Simulation summary

At the hybrid DFT (HSE06) level, a Hf substitutional on Ti in ilmenite magnesium titanate (25% Hf substitution) shows an a-axis lattice constant of 5.111 Å, a c-axis lattice parameter of 13.92 Å, an average nearest-neighbor distance at the 6-coordinate dopant site of 2.078 Å and a relative variation of the volume per atom of 3.131 %. According to DFT (r2SCAN), Cd substituting for Ta (6-fold site) in Ta3B2 (P4/mbm) (1 in 24) has an energy of substitution of 4.9 eV. According to PET-OMat-S (machine-learned potential), orthorhombic Mg2EuSiGe (Cmcm) has a bulk elastic modulus of 51 GPa. According to hybrid DFT (HSE06), a neutral Fe interstitial in FeMn2S4 (Cm) (28-atom cell) has a density of states N(E) averaged over approximately E_F ± 0.4 eV of 0.158 states/eV per atom, a spin polarisation of the electronic states near the Fermi level of -10.71 %, a total spin moment per cell of 6.163 Bohr magnetons and a largest local magnetic moment (spin contribution) of 4.142 Bohr magnetons. According to DFT-PBEsol, the (100) surface of tetragonal Sn5AgSb4 (I4/mmm) (6.0 Å thick) has an E_vac − E_F of 4.3 eV. According to DFT (r2SCAN), orthorhombic SnSrBaO4 (Cmcm) has an a-axis lattice constant of 5.811 Å, a b of 12.98 Å and a c-axis lattice parameter of 5.815 Å. At the HSEsol level, a neutral Al vacancy (next to 6 Al and 6 Ti) in trigonal Al2NbTi5C4 (P3m1) (periodic cell with 48 atoms) shows a density of states N(E) averaged over approximately E_F ± 0.4 eV of 0.308 states/eV per atom. According to DFT-PBEsol, tetragonal Ru3TaSi2 (P4/mmm) has a V/N of 13 Å³ per atom. According to DFT (r2SCAN), rhombohedral copper(I) nitrate (R-3c) has an a-axis lattice constant of 4.685 Å and a c-axis lattice parameter of 15.60 Å. At the PBEsol+DMFT level, tetragonal Ni2Rh2AsP (P4mm) shows a calculated band gap of 0.0 eV. At the PBEsol+SOC level, a neutral Ti vacancy in trigonal Ti2ZrBa3O9 (P-3m1) (periodic cell with 30 atoms) shows a total spin moment per cell of 3.996 Bohr magnetons, a largest local magnetic moment (spin contribution) of 0.592 Bohr magnetons and a largest absolute orbital contribution to an atom's magnetic moment of 0.003 Bohr magnetons. According to PET-MAD-S 1.6+D3(BJ) (machine-learned potential), monoclinic Bi4SSe5 (Cm) has a formation energy from the elements of -0.5 eV per atom.